Simulation summary

1. FePt (space group P4/mmm), on the lattice of TaPt: DFT (PBEsol) lowest optical phonon at the zone centre (negative if imaginary) 94.65 cm⁻¹
2. Zn<sub>2</sub>STe (space group P3m1), -2.4% biaxial strain in the (11-20) plane: PET-OMat-S (machine-learned potential) volume 24.1 Å³ per atom
3. ScAlN<sub>2</sub> (space group C2/m), +3% biaxial strain in the (100) plane: RS-DDH calculated smallest direct gap 2.418 eV
4. Y3PdAl5 (space group P-62m): DFT-LDA volume 19.6 Å³ per atom
5. PtSrO<sub>3</sub> (space group Imma): r2SCAN meta-GGA (remark: without LO-TO splitting) highest zone-center phonon 641 cm⁻¹
6. RhLiRb<sub>2</sub>Br<sub>6</sub> (space group P-3m1), +2% uniaxial strain along [11-20]: DD-r2SCANH calculated smallest direct gap 4.355 eV
7. Zn<sub>3</sub>AgKO<sub>4</sub> (space group Cm): GW (G0W0 from PBE) calculated band gap 1.19 eV
8. Al<sub>2</sub>Ga<sub>5</sub>PAs<sub>6</sub> (space group R3m): r2SCAN meta-GGA electron effective mass 0.09 electron masses
9. BiSbAlS4Br (space group Cm): DFT-LDA volume 22.2 Å³ per atom
10. Ga3AlPAs3 (space group Amm2), +1.5% biaxial strain in the (001) plane: HSE06 hybrid DFT calculated band gap 1.53 eV
11. TiWSi<sub>2</sub> (space group P4mm): r2SCAN meta-GGA phonon-limited resistivity at 300 K 15.1 μΩ cm
12. Li<sub>2</sub>NaKSe<sub>2</sub> (space group P4mm): WC calculated band gap 2.19 eV